Calculated properties

bilayer CaCl<sub>2</sub> of CdI<sub>2</sub> type with parallel layers in AbC/BcA stacking, stacking notation starts at the bottom, capitals mark anions | rev-vdW-DF2 (remark: not checked against measurements) | valence band maximum relative to the vacuum above -8.168 eV | conduction band minimum relative to the vacuum above -2.738 eV
gaseous BMeBr, name: bromo(methyl)boron | binary-encounter-Bethe (BEB) theory on G0W0 levels//ωB97X-D3(BJ) (remark: not checked against measurements) | electron-impact ionization rate coefficient (Maxwellian electrons, kT = 2 eV) 3.7e-16 m³/s | electron-impact ionization rate coefficient (Maxwellian electrons, kT = 3 eV) 2.6e-15 m³/s | electron-impact ionization rate coefficient (Maxwellian electrons, kT = 5 eV) 1.5e-14 m³/s | electron-impact ionization rate coefficient (Maxwellian electrons, kT = 10 eV) 7.3e-14 m³/s